DFT results

| Crystal | System | Method | Remark | Energy relative to Ab Ba stacking [meV per unit cell] |
|---|---|---|---|---|
| antiparallel bilayer of BN in Ab Cb stacking | sites labeled bottom to top, uppercase for anions and lowercase for cations | HSE06-D3(BJ) on r2SCAN+rVV10 geometries | not checked against measurements; sensitive to the layer spacing, which this method didn't relax | 5.87 |